First-principles data

B4Hf3Pt2 (Immm)
functional: DFT-r2SCAN
density: 14.50 g/cm³
cohesive energy: 7.15 eV/atom
states at Fermi level: 0.247 per eV per atom

In3NaP2Te2 (P-4m2)
functional: DFT-r2SCAN
density: 4.53 g/cm³
energy above competing phases: 33 meV/atom
cohesive energy: 2.98 eV/atom

AgMoO8TeV (C2)
functional: DFT-r2SCAN
density: 5.23 g/cm³
energy above competing phases: 29 meV/atom
cohesive energy: 4.88 eV/atom

Se2Ta5 (I4/mmm)
functional: r2SCAN+rVV10
density: 13.42 g/cm³
energy above competing phases: 0 meV/atom
cohesive energy: 7.19 eV/atom
states at Fermi level: 0.59 per eV per atom

Hf5In5Ru8 (Cmmm)
functional: DFT-r2SCAN
density: 12.12 g/cm³
cohesive energy: 5.75 eV/atom
states at Fermi level: 0.231 per eV per atom

RaHf8C2N8 (P2/m)
functional: DFT-r2SCAN
density: 11.19 g/cm³
energy above competing phases: 6 meV/atom
cohesive energy: 7.27 eV/atom
states at Fermi level: 0.10 per eV per atom

Al7Cu6Mg16Se32Tl3 (P-42m)
functional: DFT-r2SCAN
density: 4.20 g/cm³
energy above competing phases: 82 meV/atom
cohesive energy: 3.57 eV/atom

O15Se8 (C2)
functional: DFT-r2SCAN
density: 4.01 g/cm³
energy above competing phases: 42 meV/atom
cohesive energy: 3.38 eV/atom

K2Mo7S16V (P1)
functional: DFT-r2SCAN
density: 3.63 g/cm³
energy above competing phases: 73 meV/atom
cohesive energy: 4.57 eV/atom

Co2CuGeHfInSnTa2 (P3m1)
functional: DFT-r2SCAN
density: 11.02 g/cm³
cohesive energy: 5.28 eV/atom

CdO6Sb2 (P2)
functional: r2SCAN+rVV10
density: 6.86 g/cm³
energy above competing phases: 47 meV/atom
cohesive energy: 4.23 eV/atom

Ca3O6Te (R-3)
functional: DFT-PBEsol
density: 4.09 g/cm³
energy above competing phases: -74 meV/atom

Cu3Si2 (R-3m)
functional: DFT-r2SCAN
density: 6.72 g/cm³
energy above competing phases: 187 meV/atom
cohesive energy: 4.08 eV/atom
states at Fermi level: 0.26 per eV per atom

Lu2MgS4 thiospinel
functional: DFT-r2SCAN
density: 5.08 g/cm³
energy above competing phases: -13 meV/atom
cohesive energy: 5.32 eV/atom

Na2O (Pnma)
functional: DFT-r2SCAN
density: 2.66 g/cm³
energy above competing phases: 57 meV/atom
cohesive energy: 2.96 eV/atom
experiment: Na2O (Fm-3m): density 2.395 g/cm³, cohesive energy 3.03 eV per atom (heats of formation)

BaAg2SiS4 (I-42m)
functional: DFT-r2SCAN
density: 4.58 g/cm³
energy above competing phases: -26 meV/atom
cohesive energy: 4.10 eV/atom

Ti2CBi (R-3m)
functional: DFT-r2SCAN
density: 8.15 g/cm³
cohesive energy: 5.41 eV/atom
states at Fermi level: 0.684 per eV per atom

CoNi2Pt2 (R-3m)
functional: DFT-r2SCAN
density: 14.65 g/cm³
energy above competing phases: 151 meV/atom
cohesive energy: 5.05 eV/atom
states at Fermi level: 1.09 per eV per atom

CaInN (P4/nmm)
functional: DFT-r2SCAN
density: 5.12 g/cm³
cohesive energy: 3.78 eV/atom
states at Fermi level: 0.12 per eV per atom

Al4F15Pd (C2/c)
functional: DFT-r2SCAN
density: 3.76 g/cm³
energy above competing phases: 20 meV/atom
cohesive energy: 4.96 eV/atom

B3W2Zr (Cmcm)
functional: DFT-r2SCAN
density: 12.19 g/cm³
energy above competing phases: 131 meV/atom
cohesive energy: 7.23 eV/atom
states at Fermi level: 0.30 per eV per atom

Fe4NiSb4 (I4/m)
functional: DFT-r2SCAN
density: 7.56 g/cm³
energy above competing phases: 129 meV/atom
cohesive energy: 3.66 eV/atom
states at Fermi level: 0.44 per eV per atom

C3Hf5Pb2 (I4/mmm)
functional: DFT-r2SCAN
density: 12.36 g/cm³
cohesive energy: 6.65 eV/atom
states at Fermi level: 0.685 per eV per atom

monoclinic CoSb2 (P21/c)
functional: DFT-r2SCAN
density: 8.34 g/cm³
energy above competing phases: 36 meV/atom
cohesive energy: 3.36 eV/atom
states at Fermi level: 0.11 per eV per atom
experiment: density 8.37 g/cm³ (arsenopyrite, 298 K)